Simulation summary

Formula; Symmetry; Case; Theory; d(N–O) at the defect [Å]; net spin magnetic moment [μ_B]
polar orthorhombic HfO₂; Pca2₁, no. 29; defect pair of N incorporated on the O sublattice and Sr incorporated on the Hf sublattice (NO–SrHf), C1-symmetric defect at the 3-fold O site, q = 0; r²SCAN; 1.398; 1